{"compound": "hydroxylated α-Al2O3(0001) with 15.3 bridging OH per nm²", "system": "reaction O-H* + SnMe4 → O-SnMe3* + CH4 (first ligand exchange), 1.37 nm² supercell", "method": "r2SCAN+rVV10", "H-C distance at the transition state (a bond that the reaction forms) [Å]": 1.50, "Sn-O distance at the transition state (a bond that the reaction forms) [Å]": 3.49, "O-H distance at the transition state (a bond that the reaction breaks) [Å]": 1.16, "Sn-C distance at the transition state (a bond that the reaction breaks) [Å]": 3.00, "lower bound on the transition state's imaginary frequency [cm-1]": 758}